Simulation summary

When the isolated neutral Cu–As diatomic system (lowest-lying state found, measured from the free-atom dissociation limit) is calculated with scalar-relativistic Hartree-Fock (remark: not checked against measurements), the pair potential V(r) at r = 1.2 Å is 38.48 eV, the pair potential V(r) at r = 1.3 Å is 24.75 eV, the pair potential V(r) at r = 1.4 Å is 15.88 eV, the pair potential V(r) at r = 1.5 Å is 10.15 eV, the pair potential V(r) at r = 1.6 Å is 6.390 eV and the pair potential V(r) at r = 1.8 Å is 2.269 eV.

We ran scalar-relativistic ωB97M-V on the isolated neutral Ar–Rb diatomic system (lowest-lying state found, measured from the free-atom dissociation limit) (remark: not checked against measurements) and found that its pair potential V(r) at r = 3 Å is 0.194 eV, its pair potential V(r) at r = 3.25 Å is 0.096 eV and its pair potential V(r) at r = 3.5 Å is 0.056 eV.

When the isolated neutral Cu–Tc diatomic system (lowest-lying state found, measured from the free-atom dissociation limit) is calculated with scalar-relativistic MP2 (remark: not checked against measurements), the pair potential V(r) at r = 0.7 Å is 563.6 eV, the pair potential V(r) at r = 0.8 Å is 323.6 eV, the pair potential V(r) at r = 1.3 Å is 28.71 eV, the pair potential V(r) at r = 1.4 Å is 17.95 eV, the pair potential V(r) at r = 1.6 Å is 6.994 eV and the pair potential V(r) at r = 1.8 Å is 1.788 eV.

When the isolated neutral Al–Pt diatomic system (lowest-lying state found, measured from the free-atom dissociation limit) is calculated with scalar-relativistic r2SCAN (remark: not checked against measurements), the pair potential V(r) at r = 0.6 Å is 812.8 eV, the pair potential V(r) at r = 0.7 Å is 479.4 eV and the pair potential V(r) at r = 0.8 Å is 294.2 eV.

We ran scalar-relativistic LDA on a neutral Cs atom interacting with a second neutral Cs atom in vacuum (lowest-lying state found, measured from the free-atom dissociation limit) (remark: not checked against measurements) and found that its pair potential V(r) at r = 3.75 Å is -0.392 eV and its pair potential V(r) at r = 4 Å is -0.504 eV.

We ran scalar-relativistic PBE0 on the isolated neutral As–Br diatomic system (lowest-lying state found, measured from the free-atom dissociation limit) (remark: not checked against measurements) and found that its pair potential V(r) at r = 2 Å is -1.913 eV and its pair potential V(r) at r = 2.2 Å is -2.777 eV.

We ran scalar-relativistic LDA on the isolated neutral Ni–Sr diatomic system (lowest-lying state found, measured from the free-atom dissociation limit) (remark: not checked against measurements) and found that its pair potential V(r) at r = 0.25 Å is 10779.2 eV, its pair potential V(r) at r = 0.3 Å is 7048.5 eV, its pair potential V(r) at r = 0.35 Å is 4673.9 eV, its pair potential V(r) at r = 0.4 Å is 3246.5 eV, its pair potential V(r) at r = 0.45 Å is 2328.2 eV and its pair potential V(r) at r = 0.5 Å is 1694.5 eV.

When the isolated neutral Si–Sr diatomic system (lowest-lying state found, measured from the free-atom dissociation limit) is calculated with scalar-relativistic Hartree-Fock (remark: not checked against measurements), the pair potential V(r) at r = 1.1 Å is 81.71 eV, the pair potential V(r) at r = 1.2 Å is 55.60 eV, the pair potential V(r) at r = 1.3 Å is 37.97 eV, the pair potential V(r) at r = 1.4 Å is 26.24 eV, the pair potential V(r) at r = 1.5 Å is 18.46 eV and the pair potential V(r) at r = 1.6 Å is 13.27 eV.

When the isolated neutral B–K diatomic system (lowest-lying state found, measured from the free-atom dissociation limit) is calculated with scalar-relativistic PBE0 (remark: not checked against measurements), the pair potential V(r) at r = 0.3 Å is 993.8 eV, the pair potential V(r) at r = 0.35 Å is 690.3 eV, the pair potential V(r) at r = 0.4 Å is 496.6 eV, the pair potential V(r) at r = 0.45 Å is 370.0 eV, the pair potential V(r) at r = 0.5 Å is 285.2 eV and the pair potential V(r) at r = 0.6 Å is 180.6 eV.

When an isolated pair of neutral Mn and Cs atoms (lowest electronic state found, relative to the separate atoms) is calculated with scalar-relativistic Hartree-Fock (remark: not checked against measurements), the pair potential V(r) at r = 0.3 Å is 8521.3 eV, the pair potential V(r) at r = 0.35 Å is 5770.0 eV, the pair potential V(r) at r = 0.4 Å is 4058.4 eV, the pair potential V(r) at r = 0.45 Å is 2915.3 eV, the pair potential V(r) at r = 0.5 Å is 2092.9 eV and the pair potential V(r) at r = 0.6 Å is 1133.5 eV.

When the isolated neutral Ni–Zn diatomic system (lowest-lying state found, measured from the free-atom dissociation limit) is calculated with scalar-relativistic r2SCAN (remark: not checked against measurements), the pair potential V(r) at r = 2 Å is -0.350 eV and the pair potential V(r) at r = 2.2 Å is -0.760 eV.

We ran scalar-relativistic MP2 on the isolated neutral S–Hf diatomic system (lowest-lying state found, measured from the free-atom dissociation limit) (remark: not checked against measurements; lacks spin-orbit coupling, which matters here; less sure, as one determinant describes the pair poorly) and found that its pair potential V(r) at r = 1 Å is 121.8 eV and its pair potential V(r) at r = 1.1 Å is 76.74 eV.

When the isolated neutral Rh–Pt diatomic system (lowest-lying state found, measured from the free-atom dissociation limit) is calculated with scalar-relativistic LDA (remark: not checked against measurements), the pair potential V(r) at r = 0.4 Å is 7872.7 eV, the pair potential V(r) at r = 0.45 Å is 5458.4 eV, the pair potential V(r) at r = 0.5 Å is 3881.1 eV, the pair potential V(r) at r = 0.6 Å is 2114.3 eV, the pair potential V(r) at r = 0.7 Å is 1212.4 eV and the pair potential V(r) at r = 0.8 Å is 703.8 eV.

We ran scalar-relativistic LDA on an isolated pair of neutral H and Nb atoms (lowest electronic state found, relative to the separate atoms) (remark: not checked against measurements) and found that its pair potential V(r) at r = 1.2 Å is 0.645 eV, its pair potential V(r) at r = 1.3 Å is -0.966 eV and its pair potential V(r) at r = 1.4 Å is -1.993 eV.

When the isolated neutral F–Mg diatomic system (lowest-lying state found, measured from the free-atom dissociation limit) is calculated with scalar-relativistic Hartree-Fock (remark: not checked against measurements), the pair potential V(r) at r = 0.1 Å is 8219.6 eV, the pair potential V(r) at r = 0.15 Å is 4266.3 eV, the pair potential V(r) at r = 0.2 Å is 2583.1 eV, the pair potential V(r) at r = 0.25 Å is 1681.4 eV, the pair potential V(r) at r = 0.3 Å is 1127.4 eV and the pair potential V(r) at r = 0.35 Å is 772.7 eV.

We ran scalar-relativistic ωB97M-V on the isolated neutral Zn–Se diatomic system (lowest-lying state found, measured from the free-atom dissociation limit) (remark: not checked against measurements) and found that its pair potential V(r) at r = 1.2 Å is 39.81 eV, its pair potential V(r) at r = 1.3 Å is 24.89 eV, its pair potential V(r) at r = 1.4 Å is 15.28 eV, its pair potential V(r) at r = 1.5 Å is 9.006 eV, its pair potential V(r) at r = 1.6 Å is 4.928 eV and its pair potential V(r) at r = 1.8 Å is 0.697 eV.

We ran scalar-relativistic CCSD(T) on the isolated neutral P–Sr diatomic system (lowest-lying state found, measured from the free-atom dissociation limit) (remark: not checked against measurements) and found that its pair potential V(r) at r = 0.5 Å is 1150.0 eV, its pair potential V(r) at r = 0.6 Å is 648.5 eV, its pair potential V(r) at r = 0.7 Å is 400.1 eV, its pair potential V(r) at r = 0.8 Å is 264.6 eV, its pair potential V(r) at r = 0.9 Å is 179.9 eV and its pair potential V(r) at r = 1 Å is 121.6 eV.

We ran scalar-relativistic r2SCAN on the isolated neutral Y–Bi diatomic system (lowest-lying state found, measured from the free-atom dissociation limit) (remark: not checked against measurements; lacks spin-orbit coupling, which matters here) and found that its pair potential V(r) at r = 1.1 Å is 197.7 eV, its pair potential V(r) at r = 1.2 Å is 134.0 eV, its pair potential V(r) at r = 1.3 Å is 92.10 eV, its pair potential V(r) at r = 1.4 Å is 63.35 eV, its pair potential V(r) at r = 1.5 Å is 43.56 eV and its pair potential V(r) at r = 1.6 Å is 29.92 eV.

When the isolated neutral Be–Zr diatomic system (lowest-lying state found, measured from the free-atom dissociation limit) is calculated with scalar-relativistic CCSD(T) (remark: not checked against measurements), the pair potential V(r) at r = 1.4 Å is 6.364 eV, the pair potential V(r) at r = 1.5 Å is 4.465 eV, the pair potential V(r) at r = 1.6 Å is 3.135 eV, the pair potential V(r) at r = 1.8 Å is 1.476 eV, the pair potential V(r) at r = 2 Å is 0.547 eV and the pair potential V(r) at r = 2.2 Å is -0.035 eV.

We ran scalar-relativistic PBE0 on the isolated neutral Mo–Ta diatomic system (lowest-lying state found, measured from the free-atom dissociation limit) (remark: not checked against measurements; lacks spin-orbit coupling, which matters here) and found that its pair potential V(r) at r = 1.8 Å is -1.343 eV and its pair potential V(r) at r = 2 Å is -2.960 eV.

When the isolated neutral Ti–Sb diatomic system (lowest-lying state found, measured from the free-atom dissociation limit) is calculated with scalar-relativistic ωB97M-V (remark: not checked against measurements), the pair potential V(r) at r = 0.6 Å is 1051.0 eV, the pair potential V(r) at r = 0.7 Å is 611.2 eV, the pair potential V(r) at r = 0.8 Å is 380.4 eV, the pair potential V(r) at r = 0.9 Å is 249.6 eV, the pair potential V(r) at r = 1 Å is 168.0 eV and the pair potential V(r) at r = 1.1 Å is 113.3 eV.

When the isolated neutral B–Ni diatomic system (lowest-lying state found, measured from the free-atom dissociation limit) is calculated with scalar-relativistic Hartree-Fock (remark: not checked against measurements), the pair potential V(r) at r = 0.8 Å is 50.76 eV, the pair potential V(r) at r = 0.9 Å is 29.83 eV, the pair potential V(r) at r = 1 Å is 18.43 eV, the pair potential V(r) at r = 1.1 Å is 11.98 eV, the pair potential V(r) at r = 1.2 Å is 8.186 eV and the pair potential V(r) at r = 1.3 Å is 5.711 eV.

We ran scalar-relativistic MP2 on the isolated neutral Se–Pt diatomic system (lowest-lying state found, measured from the free-atom dissociation limit) (remark: not checked against measurements) and found that its pair potential V(r) at r = 0.5 Å is 3140.6 eV, its pair potential V(r) at r = 0.6 Å is 1643.6 eV, its pair potential V(r) at r = 0.7 Å is 926.7 eV, its pair potential V(r) at r = 0.8 Å is 554.3 eV, its pair potential V(r) at r = 0.9 Å is 342.0 eV and its pair potential V(r) at r = 1 Å is 212.4 eV.

When the isolated neutral Cs–Hg diatomic system (lowest-lying state found, measured from the free-atom dissociation limit) is calculated with scalar-relativistic Hartree-Fock (remark: not checked against measurements), the pair potential V(r) at r = 1.5 Å is 51.44 eV, the pair potential V(r) at r = 1.6 Å is 36.40 eV, the pair potential V(r) at r = 1.8 Å is 19.16 eV, the pair potential V(r) at r = 2 Å is 10.79 eV, the pair potential V(r) at r = 2.2 Å is 6.426 eV and the pair potential V(r) at r = 2.4 Å is 3.994 eV.

We ran scalar-relativistic LDA on the isolated neutral Mg–Pd diatomic system (lowest-lying state found, measured from the free-atom dissociation limit) (remark: not checked against measurements) and found that its pair potential V(r) at r = 0.5 Å is 1057.2 eV, its pair potential V(r) at r = 0.6 Å is 598.5 eV, its pair potential V(r) at r = 0.7 Å is 358.9 eV, its pair potential V(r) at r = 0.8 Å is 224.5 eV, its pair potential V(r) at r = 0.9 Å is 143.1 eV and its pair potential V(r) at r = 1 Å is 91.18 eV.

We ran scalar-relativistic LDA on the isolated neutral P–Lu diatomic system (lowest-lying state found, measured from the free-atom dissociation limit) (remark: not checked against measurements) and found that its pair potential V(r) at r = 2 Å is -3.147 eV and its pair potential V(r) at r = 2.2 Å is -4.024 eV.

When the isolated neutral Sr–I diatomic system (lowest-lying state found, measured from the free-atom dissociation limit) is calculated with scalar-relativistic r2SCAN (remark: not checked against measurements), the pair potential V(r) at r = 1.4 Å is 62.56 eV, the pair potential V(r) at r = 1.5 Å is 44.84 eV, the pair potential V(r) at r = 1.6 Å is 32.00 eV, the pair potential V(r) at r = 1.8 Å is 15.19 eV, the pair potential V(r) at r = 2 Å is 5.976 eV and the pair potential V(r) at r = 2.2 Å is 0.984 eV.

When the isolated neutral Ge–Sr diatomic system (lowest-lying state found, measured from the free-atom dissociation limit) is calculated with scalar-relativistic CCSD(T) (remark: not checked against measurements), the pair potential V(r) at r = 0.4 Å is 3689.8 eV, the pair potential V(r) at r = 0.45 Å is 2628.7 eV, the pair potential V(r) at r = 0.5 Å is 1934.2 eV, the pair potential V(r) at r = 0.6 Å is 1084.1 eV, the pair potential V(r) at r = 0.7 Å is 603.4 eV and the pair potential V(r) at r = 0.8 Å is 359.3 eV.

We ran scalar-relativistic PBE0 on the isolated neutral Mo–I diatomic system (lowest-lying state found, measured from the free-atom dissociation limit) (remark: not checked against measurements) and found that its pair potential V(r) at r = 0.35 Å is 8570.4 eV, its pair potential V(r) at r = 0.4 Å is 5895.5 eV, its pair potential V(r) at r = 0.45 Å is 4244.6 eV, its pair potential V(r) at r = 0.5 Å is 3159.6 eV, its pair potential V(r) at r = 0.6 Å is 1816.7 eV and its pair potential V(r) at r = 0.7 Å is 1052.7 eV.

When the isolated neutral Rh–W diatomic system (lowest-lying state found, measured from the free-atom dissociation limit) is calculated with scalar-relativistic MP2 (remark: not checked against measurements; lacks spin-orbit coupling, which matters here; less sure, as one determinant describes the pair poorly), the pair potential V(r) at r = 2 Å is -3.932 eV.

When the isolated neutral Mg–Mn diatomic system (lowest-lying state found, measured from the free-atom dissociation limit) is calculated with scalar-relativistic PBE0 (remark: not checked against measurements), the pair potential V(r) at r = 1.6 Å is 7.018 eV, the pair potential V(r) at r = 1.8 Å is 3.993 eV, the pair potential V(r) at r = 2 Å is 2.240 eV, the pair potential V(r) at r = 2.2 Å is 1.307 eV, the pair potential V(r) at r = 2.4 Å is 0.858 eV and the pair potential V(r) at r = 2.6 Å is 0.378 eV.

When an isolated pair of neutral Pd and Au atoms (lowest electronic state found, relative to the separate atoms) is calculated with scalar-relativistic r2SCAN (remark: not checked against measurements), the pair potential V(r) at r = 0.9 Å is 448.5 eV, the pair potential V(r) at r = 1 Å is 279.6 eV, the pair potential V(r) at r = 1.1 Å is 178.0 eV, the pair potential V(r) at r = 1.2 Å is 114.6 eV, the pair potential V(r) at r = 1.3 Å is 74.18 eV and the pair potential V(r) at r = 1.4 Å is 47.18 eV.